DFT results

According to transition-state theory on optB88-vdW//r2SCAN+rVV10, the reaction SiMe2(NMe2)2 → C6H17N2Si* + H* (by C-H scission; SiMe2(NMe2)2 = bis(dimethylamino)dimethylsilane) on clean C54-TiSi2(001) surface (1.57 nm² surface unit cell, gas-phase pressure of 10 Pa) (remark: r2SCAN+rVV10 missed its lab check on sticking probabilities; the slab has a lower form) has an Arrhenius activation energy at 250 °C, relative to the adsorbed state of 0.81 eV, a lg(k/s⁻¹) for the reaction starting from the adsorbed state, 250 °C of 4.2 and a base-10 logarithm of the reactive sticking coefficient, 250 °C of -3.6. At the optB88-vdW//rev-vdW-DF2 level, the loss of SiH3 from cyclo[C(CH2CH3)(SiH3)CHCHCHCH](a) to give EtCp(a) + SiH3(a) on CoSi2 (Si-terminated (111) surface) (remark: not checked against measurements) shows a ΔrE for separately adsorbed species of -0.92 eV. According to r2SCAN, Br trapped at a vacancy of Al in NiAl in Pm-3m (Br next to 8 Ni and 6 Al) has a partial charge on bromine from Bader analysis of -0.53 e and a QTAIM atomic basin volume of Br of 17.0 Å³. At the B2GP-PLYP-D3(BJ)//ωB97X-D3(BJ) level, the gas-phase ion-pair formation e⁻ + CuH(acac) → CuH⁺ + acac⁻ + e⁻ (acac: acetylacetonato) (remark: not checked against measurements) shows a thermochemical threshold at 0 K of 9.31 eV.